First-principles data

| formula | space group | method | result |
|---|---|---|---|
| KNaSnBr6 | P-31c | r²SCAN+rVV10 | first-neighbor distance r(Sn–Br) 2.63 Å; first-neighbor distance r(Na–Br) 2.92 Å; first-neighbor distance r(K–Br) 3.22 Å |
| Hf2MnRh | Fm-3m | r2SCAN meta-GGA | first-neighbor distance r(Hf–Mn) 2.77 Å; first-neighbor distance r(Hf–Rh) 2.77 Å |
| V4GaSiN2 | P-6m2 | r2SCAN meta-GGA | first-neighbor distance r(V–N) 2.01 Å; first-neighbor distance r(V–Si) 2.57 Å; first-neighbor distance r(V–Ga) 2.70 Å |
| K3ErSi2O7 | P6_3/mcm | r2SCAN meta-GGA | first-neighbor distance r(Si–O) 1.62 Å; first-neighbor distance r(Er–O) 2.22 Å; first-neighbor distance r(K–O) 2.74 Å |
| Fr3NaCd2F9 | P-3m1 | r2SCAN meta-GGA | first-neighbor distance r(Cd–F) 2.16 Å; first-neighbor distance r(Na–F) 2.36 Å; first-neighbor distance r(Fr–F) 3.15 Å |
| PrIr4B4 | P4_2/n | r2SCAN meta-GGA | distance between nearest boron atoms 1.87 Å; first-neighbor distance r(Ir–B) 2.10 Å; first-neighbor distance r(Pr–B) 2.92 Å |
| Rb3NaPd2As2 | Pm | r²SCAN+rVV10 | first-neighbor distance r(Pd–As) 2.40 Å; first-neighbor distance r(Na–Pd) 3.03 Å; first-neighbor distance r(Rb–As) 3.31 Å; first-neighbor distance r(Rb–Na) 3.41 Å |
| CsCl-type HoRh | - | r2SCAN meta-GGA | first-neighbor distance r(Ho–Rh) 2.93 Å |
| TlGeF3 | P2_1/m | r²SCAN+rVV10 | first-neighbor distance r(Ge–F) 1.84 Å; first-neighbor distance r(Tl–F) 2.78 Å |
| La2MnCu3Ge4 | P-4m2 | r2SCAN meta-GGA | first-neighbor distance r(Cu–Ge) 2.45 Å; first-neighbor distance r(Mn–Ge) 2.54 Å; first-neighbor distance r(La–Cu) 3.26 Å |
| Y2Ru3Cu | R-3m | r2SCAN meta-GGA | distance between nearest ruthenium atoms 2.63 Å; first-neighbor distance r(Ru–Cu) 2.65 Å; first-neighbor distance r(Y–Ru) 3.07 Å |
| Ca4Au5Ge3 | Cm | r2SCAN meta-GGA | first-neighbor distance r(Au–Ge) 2.57 Å; distance between nearest gold atoms 2.76 Å; first-neighbor distance r(Ca–Au) 3.02 Å |
| Gd2Co7-type Y2Ni7 | - | r2SCAN meta-GGA | distance between nearest nickel atoms 2.40 Å; first-neighbor distance r(Y–Ni) 2.80 Å |
| V3Co4B7 | Cmcm | r2SCAN meta-GGA | distance between nearest boron atoms 1.69 Å; first-neighbor distance r(Co–B) 1.95 Å; first-neighbor distance r(V–B) 2.24 Å |
| MgTe | P4/nmm | r²SCAN+rVV10 | first-neighbor distance r(Mg–Te) 2.83 Å |
| La7Rh5In6Ge3 | P-6 | r2SCAN meta-GGA | first-neighbor distance r(Rh–Ge) 2.53 Å; first-neighbor distance r(Rh–In) 2.79 Å; first-neighbor distance r(La–Rh) 3.00 Å; first-neighbor distance r(La–Ge) 3.13 Å |
| Cs3AgS2 | R-3c | r²SCAN+rVV10 | first-neighbor distance r(Ag–S) 2.34 Å; first-neighbor distance r(Cs–S) 3.50 Å |
| ErZnIn | P6_3/mmc | r2SCAN meta-GGA | first-neighbor distance r(Zn–In) 2.65 Å; first-neighbor distance r(Er–Zn) 3.20 Å |
| Sr2RuInN | P4/mmm | r2SCAN meta-GGA | first-neighbor distance r(Ru–N) 1.91 Å; first-neighbor distance r(Sr–N) 2.74 Å; first-neighbor distance r(Sr–In) 3.34 Å |
| TlAgF3 | Pm-3m | r2SCAN meta-GGA | first-neighbor distance r(Ag–F) 2.17 Å; first-neighbor distance r(Tl–F) 3.07 Å |
| Sr2Cu2Au | C2/m | r2SCAN meta-GGA | distance between nearest copper atoms 2.40 Å; first-neighbor distance r(Cu–Au) 2.61 Å; first-neighbor distance r(Sr–Cu) 3.14 Å |
| Y2CuSi | P21/m | r2SCAN meta-GGA | first-neighbor distance r(Cu–Si) 2.49 Å; first-neighbor distance r(Y–Cu) 2.93 Å |
| Co3Rh2 | C2/m | r2SCAN meta-GGA | first-neighbor distance r(Co–Rh) 2.54 Å |
| ordered Cs1.5K0.5HgH4 | P-3m1 | r2SCAN meta-GGA | first-neighbor distance r(Hg–H) 1.74 Å; first-neighbor distance r(K–H) 2.64 Å; first-neighbor distance r(Cs–H) 3.00 Å |